First-principles data

According to DD-PBE0 on HSE06 geometries, Au on Si's site in β-Si3N4 (space group P63/m) (charge 0, spin 1/2, about C1 symmetry, nucleus: Au with 4 N at 1.95 to 2.14 Å, part of the defect, 2.14 Å from the atom with the most spin) (remark: transition-metal guests' couplings missed their lab check; the ground state is unsure; the orbital term is left out, and may be large) has a ¹⁹⁷Au isotropic hyperfine coupling constant of -125 MHz and a b(¹⁹⁷Au) (A<sub>∥</sub> = A<sub>iso</sub> + 2b) of 17.9 MHz. According to DD-PBE0 on HSE06 geometries, a gold substitutional in diamond cubic Si (charge +1, spin 1, about Cs symmetry, nucleus: Au with 4 Si at 2.44 to 2.47 Å, part of the defect and with the most spin) (remark: transition-metal guests' couplings missed their lab check; the ground state is unsure; the orbital term is left out, and may be large) has a ¹⁹⁷Au isotropic hyperfine coupling constant of -30.1 MHz and a b(¹⁹⁷Au) (A<sub>∥</sub> = A<sub>iso</sub> + 2b) of -7.94 MHz.